{"formula": "CsCuF3", "sg": "P4/mbm", "xc": "HSE06", "calculated bandgap [eV]": 3.72}
{"formula": "SnPtS2Se2", "sg": "Cm", "case": "nanosheet, 1-layer", "xc": "rVV10", "calculated bandgap [eV]": 0.82}
{"formula": "ordered HgSe0.5Te0.5(110) surface", "sg": "Pmn21", "case": "slab thickness = 4.0 Å", "xc": "mBEEF", "calculated bandgap [eV]": 2.14}
{"formula": "Zr3AuN", "sg": "Pm-3m", "xc": "MS-PBEl", "calculated bandgap [eV]": 0.00}